{"compound": "tetragonal Ca2Cu3ZnGa4", "space_group": "No. 115", "method": "DFT-r2SCAN", "field gradient Vzz (Ca) [×10²¹ V/m²]": 1.17, "field gradient's asymmetry (Ca)": 0.18, "quadrupole coupling size (Ca) [MHz]": 1.15, "highest NQR line (Ca) [MHz]": 0.247, "field gradient Vzz (Zn) [×10²¹ V/m²]": -0.59, "field gradient's asymmetry (Zn)": 0.00}
{"compound": "rhombohedral CuZn2Ga6", "space_group": "No. 146", "method": "DFT-r2SCAN", "width of hyperbolic range [eV]": 0.00, "mean interband ε2 from 800 to 2500 nm": 116}
{"compound": "monoclinic Sc2TiNbN4", "space_group": "No. 10", "method": "DFT-r2SCAN", "remark": "metallic, and in good metals electrons carry most of the heat", "bulk over shear modulus": 1.47, "longitudinal sound speed [km/s]": 9.44, "transverse sound speed [km/s]": 5.64, "mean sound speed [km/s]": 6.24, "Debye temperature [K]": 846, "minimum lattice thermal conductivity [W/(m K)]": 2.4}
{"compound": "rhombohedral indium triphosphide (InP3)", "space_group": "No. 166", "method": "DFT-r2SCAN", "permittivity at 633 nm (ε1)": 19, "permittivity at 633 nm (ε2)": 18}